{"formula": "diamond-cubic germanium (111) surface", "sg": "Fd-3m, cubic", "case": "H-terminated 10.0 Å slab", "xc": "PET-OMAD-S (machine-learned potential)", "surface energy relative to the bulk and H2 molecules [J/m²]": 0.278}
{"formula": "SnGe (110) surface", "sg": "F-43m, cubic", "case": "H-terminated 6.6 Å slab", "xc": "PET-MAD-S 1.6 (machine-learned potential)", "surface energy relative to the bulk and H2 molecules [J/m²]": 0.530}
{"formula": "β-silicon carbide (110) surface", "case": "H-terminated 7.7 Å slab", "xc": "DFT (PBE)", "surface energy relative to the bulk and H2 molecules [J/m²]": -0.093}
{"formula": "SiSn (100) surface", "sg": "Imm2, orthorhombic", "case": "H-terminated 6.3 Å slab", "xc": "r2SCAN meta-GGA", "surface energy relative to the bulk and H2 molecules [J/m²]": 0.222}
{"formula": "SiGe (0001) surface", "sg": "P-6m2, hexagonal", "case": "H-terminated 12.9 Å slab", "xc": "r2SCAN meta-GGA", "surface energy relative to the bulk and H2 molecules [J/m²]": 0.283}
{"formula": "Sn2Ge3 (100) surface", "sg": "C2/m, monoclinic", "case": "H-terminated 6.2 Å slab", "xc": "DFT (PBE)", "surface energy relative to the bulk and H2 molecules [J/m²]": 0.424}
{"formula": "tin (0001) surface", "sg": "P63/mmc, hexagonal", "case": "H-terminated 3.8 Å slab", "xc": "DFT (PBE)", "surface energy relative to the bulk and H2 molecules [J/m²]": 0.340}
{"formula": "Ge3Sn (110) surface", "sg": "C2/m, monoclinic", "case": "H-terminated 8.0 Å slab", "xc": "DFT (PBEsol)", "surface energy relative to the bulk and H2 molecules [J/m²]": 0.403}
{"formula": "Ge3Si (100) surface", "sg": "P-4m2, tetragonal", "case": "H-terminated 5.9 Å slab", "xc": "PET-OMat-S (machine-learned potential)", "surface energy relative to the bulk and H2 molecules [J/m²]": 0.199}
{"formula": "GeSi3 (11-20) surface", "sg": "R3m, rhombohedral", "case": "H-terminated 7.8 Å slab", "xc": "SevenNet-l3i5 (machine-learned potential)", "surface energy relative to the bulk and H2 molecules [J/m²]": 0.214}
{"formula": "cubic diamond (carbon)", "case": "(111)-oriented surface, H-terminated 12.3 Å slab", "xc": "PET-OMat-S (machine-learned potential)", "surface energy relative to the bulk and H2 molecules [J/m²]": -0.997}
{"formula": "SnSi5 (11-20) surface", "sg": "P3m1, trigonal", "case": "H-terminated 7.9 Å slab", "xc": "DFT-LDA", "remark": "doubtful: it includes the strain energy of another functional's geometry", "surface energy relative to the bulk and H2 molecules [J/m²]": 0.026}
{"formula": "Sn2GeSi (11-20) surface", "sg": "R3m, rhombohedral", "case": "H-terminated 8.6 Å slab", "xc": "DFT-LDA", "remark": "doubtful: it includes the strain energy of another functional's geometry", "surface energy relative to the bulk and H2 molecules [J/m²]": 0.206}
{"formula": "SnSiGe2 (11-20) surface", "sg": "R3m, rhombohedral", "case": "H-terminated 6.2 Å slab", "xc": "WC", "remark": "doubtful: it includes the strain energy of another functional's geometry", "surface energy relative to the bulk and H2 molecules [J/m²]": 0.166}
{"formula": "SnSi2Ge3 (100) surface", "sg": "I-4m2, tetragonal", "case": "H-terminated 8.1 Å slab", "xc": "DFT (PBE)", "surface energy relative to the bulk and H2 molecules [J/m²]": 0.152}
{"formula": "diamond cubic Si", "sg": "Fd-3m", "case": "(110) surface, 7.7 Å film, hydrogen-capped", "xc": "SevenNet-0 (machine-learned potential)", "surface energy relative to the bulk and H2 molecules [J/m²]": -0.028}
{"formula": "zincblende tin carbide (110) surface", "case": "H-terminated 10.7 Å slab", "xc": "DFT (PBE)", "surface energy relative to the bulk and H2 molecules [J/m²]": -0.220}
{"formula": "SnSi2", "sg": "Imma", "case": "(110) surface, 5.8 Å film, hydrogen-capped", "xc": "PET-OMAD-S (machine-learned potential)", "surface energy relative to the bulk and H2 molecules [J/m²]": 0.204}
{"formula": "Si3Ge2Sn (11-20) surface", "sg": "P3m1, trigonal", "case": "H-terminated 6.0 Å slab", "xc": "DFT (PBEsol)", "surface energy relative to the bulk and H2 molecules [J/m²]": 0.216}
{"formula": "Ge2Si (100) surface", "sg": "Pmn21, orthorhombic", "case": "H-terminated 5.9 Å slab", "xc": "DFT-LDA", "surface energy relative to the bulk and H2 molecules [J/m²]": 0.226}
{"formula": "GeSi2", "sg": "P3m1", "case": "(11-20) surface, 7.9 Å film, hydrogen-capped", "xc": "DFT (PBEsol)", "remark": "doubtful: it includes the strain energy of another functional's geometry", "surface energy relative to the bulk and H2 molecules [J/m²]": 0.134}
{"formula": "Si2GeSn (11-20) surface", "sg": "R3m, rhombohedral", "case": "H-terminated 4.1 Å slab", "xc": "DFT (PBEsol)", "remark": "doubtful: it includes the strain energy of another functional's geometry", "surface energy relative to the bulk and H2 molecules [J/m²]": 0.181}